When Mg6Pt2Au (#164) is calculated with r²SCAN, the CIELAB lightness L* is 87, the color coordinate a* is 1, the CIELAB b* (+ yellow, − blue) is 5 and the C* (CIELAB color) is 5.

When La11Ni4Zn9 (Cmmm) is calculated with r²SCAN, the E_f is -0.33 eV atom⁻¹.

When Ba2MnTe2F2 (#115) is calculated with r2SCAN+rVV10, the Mn NQCC (absolute value) is 3.44 MHz, the highest Mn NQR frequency is 1.03 MHz, the electric field gradient (EFG) V_zz at tellurium nuclei is 15.2 ×10²¹ V/m² and the η_Q(Te) is 0.99.

When NaCrBr4 (#12) is calculated with r2SCAN+U+rVV10, the volume per atom is 26.8 Å3/atom.

We ran r²SCAN on CuSn2SeS3 (#166) and found that its real part of the relative permittivity at 633 nm is 8.4 and its Im(ε) at 633 nm is 5.2.

When SiAs2 (silicon diarsenide) (#62) is calculated with r2SCAN+SOC, the SOC-induced valence-band spin splitting is 0.00 meV, the valence-band spin-splitting strength α_v is 0.00 eV Å, the magnitude of the conduction-band spin splitting is 0.00 meV and the spin-splitting strength α in the conduction band is 0.00 eV Å.

We ran r2SCAN+rVV10 on C15H17AuBrN5 (P-1) and found that its minimum C–H interatomic distance is 1.08 Å, its minimum C–N interatomic distance is 1.33 Å, its minimum Au–C interatomic distance is 2.01 Å and its minimum H–Br interatomic distance is 2.56 Å.

We ran r²SCAN on Pr6Fe13Au (I4/mcm) and found that its total magnetic moment without the 4f contribution is 0.00 μB per formula unit.

We ran r²SCAN on Mg3NiRh2Zn3 (P-62m) and found that its electric field gradient (EFG) V_zz at magnesium nuclei is 1.12 ×10²¹ V/m², its η_Q(Mg) is 0.91, its Mg NQCC (absolute value) is 5.39 MHz, its highest Mg NQR frequency is 1.45 MHz, its electric field gradient (EFG) V_zz at nickel nuclei is 0.51 ×10²¹ V/m² and its η_Q(Ni) is 0.00.

We ran r²SCAN on La3Ru2Ga4 (C2/m) and found that its average atomic basin volume of lanthanum from Bader analysis is 23.2 Å^3, its average atomic basin volume of ruthenium from Bader analysis is 22.2 Å^3 and its average atomic basin volume of gallium from Bader analysis is 21.6 Å^3.

We ran r²SCAN on La2Pd4CuSb3 (P-4m2) and found that its Cu 3d electron count per atom (filled states) is 9.8, its centroid of the occupied Cu 3d PDOS (E_F = 0) is -2.40 eV, its Sb 5s electron count per atom (filled states) is 1.5, its centroid of the occupied Sb 5s PDOS (E_F = 0) is -10.10 eV, its Sb 5p electron count per atom (filled states) is 3.5 and its centroid of the occupied Sb 5p PDOS (E_F = 0) is -3.45 eV.

When the 99Ru Mössbauer spectrum of MgRu6Ga5 (Immm) is calculated with r²SCAN, the average isomer shift relative to Ru metal is -0.55 mm/s.